According to PBEsol, orthorhombic ordered Mg0.5Zn0.5S (Pmc21, orthorhombic) ([010] axis strained uniaxially by -2.4%) has a V/N of 21 Å3/atom.

According to B3LYP, trigonal S (elemental sulfur) (P3221, trigonal) has a calculated smallest direct gap of 3.880 eV.

According to EV93, SO2 (Aea2) (at 6 GPa) has a me* of 1.79 m_e.

According to HSE06, trigonal Hg2STe2Zn (P3m1, trigonal) (remark: doubtful: it includes the strain energy of another functional's geometry) has an E_f of -0.3 eV atom⁻¹.

According to r2SCAN+rVV10, hexagonal B3Ir2 (P63/mmc, hexagonal) has a V/N of 10 Å3/atom.

At the HSE06 level, rhombohedral Al7P4Sb3 (R3, rhombohedral) ((11-20) biaxial strain, ε = -1%) (remark: doubtful) shows a me* of 0.31 m_e.

At the r2SCAN level, hexagonal PdGe (palladium monogermanide) (P63/mmc, hexagonal) shows a bulk modulus B of 136 GPa.

At the PBEsol level, monoclinic C2FeY2 (C2/m, monoclinic) ((001) biaxial strain, ε = +3%) shows an electronic DOS in a window of about ±0.2 eV centered on the Fermi energy of 0.608 states/eV per atom, a spin polarization around the Fermi energy of 10.54 %, a largest local magnetic moment (spin contribution) of 0.736 Bohr magnetons, an energy relative to the unstrained structure of 20.25 meV/atom and a mean biaxial stress (tension positive) of 7.012 GPa.

According to HSE06, cubic AlPt7 (Fm-3m, cubic) (remark: doubtful: the average over energy may be far from the value at the Fermi level itself, and can even change the other way) has an electronic DOS in a window of about ±0.2 eV centered on the Fermi energy of 0.861 states/eV per atom.

At the HISS level, triclinic C32H30O8S2 (P-1, triclinic) shows a calculated VBM–CBM gap of 1.3 eV.

According to SevenNet-0 (machine-learned potential), tetragonal Nb2Ru3Ti2W (P4mm, tetragonal) has a C44 of 34.89 GPa, a Poisson's ratio (Hill) of 0.419, a polycrystalline longitudinal sound velocity of 5.036 km s⁻¹, a transverse sound velocity vt of the polycrystalline aggregate of 1.879 km s⁻¹ and a Debye temperature from elastic constants of 252.7 K.

According to PBEsol, orthorhombic ordered Sn0.25Si0.75O2 (Immm, orthorhombic) ([100] axis strained uniaxially by -2.25%) has a V/N of 9 Å3/atom.

At the PET-OMAD-S (machine-learned potential) level, tetragonal V5W3 (P4/mmm, tetragonal) shows a wavenumber of the lowest-lying optical phonon at the Brillouin zone centre (negative if imaginary) of 44.62 1/cm.

At the PBEsol level, tetragonal Co8Ta2TiW (P-4m2, tetragonal) (pressure: 6 GPa) shows a magnetization M of 0.1 Bohr magnetons per atom.

According to PBEsol, MnCu5 (Cmmm) has a magnetization M of 0.6 Bohr magnetons per atom.

At the vdW-DF-C09 level, Ag2CaGe (Fm-3m) shows a V/N of 19 Å3/atom.